Calculated properties

Q: What does hybrid DFT (HSE06) give for a Mg_C-O_C pair in C [Fd-3m, no. 227] (charge -1, spin 1/2, about Cs symmetry, nucleus: C with 4 C at 1.53 to 1.54 Å, 3.7 Å from the atom with the most spin, mean of 2 alike)?
A: The smallest-magnitude principal component of the carbon-13 HFC tensor is 10.4 MHz, the intermediate-magnitude principal value of the ¹³C hyperfine tensor is 10.6 MHz, the ¹³C hyperfine principal value Azz (largest in magnitude) is 14.9 MHz and the part of the ¹³C hyperfine constant a_iso due to core-electron spin polarization is -0.94 MHz.